DFT results

## GeB₅As₄ (space group I-4)
r2SCAN meta-GGA results
ρ: 5.17 g cm⁻³
energy above the convex hull of competing phases: 165 meV per atom
E_coh: 4.61 eV per atom
N(E_F): 0.18 per eV per atom

## AgCu₈Be₄AuSi₄B₂S₂₀ (space group I-4)
HSE06 hybrid DFT results
calculated bandgap: 2.96 eV

## LiTiCoSi (space group F-43m), temperature: 300
r2SCAN meta-GGA results
largest eigenvalue of κ_lat (r2SCAN, phonon BTE, T = 300 K): 32.65 W m-1 K-1
r2SCAN-BTE orientationally averaged lattice thermal conductivity at 300 K in the isotopically pure limit: 33.60 W m-1 K-1
four-phonon scattering fraction for heat-carrying modes at 300 K from the Boltzmann transport equation with r2SCAN: 5.0 %
thermal-conductivity-weighted median phonon mean free path at 300 K from r2SCAN BTE calculations: 53.1 nm
a-axis lattice thermal conductivity at 300 K (r2SCAN, phonon BTE): 32.65 W m-1 K-1
lattice contribution to the thermal conductivity along b at 300 K (Boltzmann transport, r2SCAN meta-GGA): 32.65 W m-1 K-1

## Hf₂TiIr₃Zn₃ (space group Cmcm)
Meep, on r2SCAN results
contrast for dense lines and spaces on the mask: 93.8 %
mask-induced best-focus difference between two pitches: 8.0 nm

## PTeI (space group R3m)
HSE06+D3 results
atomic volume: 27.7 Å³/atom

## KMn₂FeO₆ (space group C2/m)
r2SCAN+U results
remark: the magnetic order is undecided
maximum local magnetic moment: 3.96 μB
spontaneous magnetization: 0.08 T
E(lowest non-FM order) − E(FM): -40 meV per magnetic atom

## KGeB₃ (space group R-3m)
r2SCAN meta-GGA results
heat of formation: -0.09 eV per atom

## CoAsS (space group Pbca)
HSE06 hybrid DFT results
calculated direct band gap: 1.89 eV

## InSn₂Bi (space group Pmmn)
r2SCAN+rVV10 results
magnetic moment per atom: 0.00 Bohr magnetons per atom

## Cs4Zn7Sn6Sb10 (space group R3c), temperature: 300
r2SCAN meta-GGA results
largest eigenvalue of κ_lat (r2SCAN, phonon BTE, T = 300 K): 1.24 W m-1 K-1
r2SCAN-BTE orientationally averaged lattice thermal conductivity at 300 K in the isotopically pure limit: 1.22 W m-1 K-1
four-phonon scattering fraction for heat-carrying modes at 300 K from the Boltzmann transport equation with r2SCAN: 11.0 %
thermal-conductivity-weighted median phonon mean free path at 300 K from r2SCAN BTE calculations: 57.0 nm
a-axis lattice thermal conductivity at 300 K (r2SCAN, phonon BTE): 1.20 W m-1 K-1
lattice contribution to the thermal conductivity along b at 300 K (Boltzmann transport, r2SCAN meta-GGA): 1.20 W m-1 K-1

## Ca₂Pt₃O₈ (space group R-3m)
DD-r2SCANH with spin-orbit coupling results
DD-r²SCANH direct–fundamental gap difference E_g,dir − E_g: 0.16 eV

## Hf₂ZrMoO (space group P4/mmm)
DFT (PBEsol) results
bulk elastic modulus: 175 GPa

## chalcopyrite CdSnP₂, wavelength: 670, thickness: 2000, diameter: 20, bias: 3, gap: HSE06, bands: semilocal
AMSET (on r2SCAN's bands) results
photodiode electron mobility μ_n: 3324.4 cm2/V·s
μ_p in the photodiode: 231.1 cm2/V·s

## Ga₆Se₅S₄ (space group Pmmn)
an independent-particle absorption spectrum (r2SCAN, shifted to HSE06's gap) results
calculated optical absorption edge minus bandgap: 0.49 eV
birefringence Δn at 589 nm: 0.082
refractive index at a wavelength of 589 nm: 2.58

## CoPt2 (space group Cmcm)
r2SCAN meta-GGA results
ρ: 17.64 g cm⁻³
energy above the convex hull of competing phases: 59 meV per atom
E_coh: 5.46 eV per atom
N(E_F): 0.84 per eV per atom

## Cs₂MgTiTe₄ (space group C2/c)
r2SCAN+rVV10 results
atomic volume: 41.3 Å³/atom